| crystal | space group | method | shortest center-to-vertex distance in the Lu coordination polyhedron [Å] | d_max from Lu to its first coordination shell [Å] |
|---|---|---|---|---|
| NbTaScLuO8 | P2 | PBEsol | 2.144 | 2.287 |
| lanthanum lutetium oxide La3LuO6 | Pm | PBE | 2.153 | 2.431 |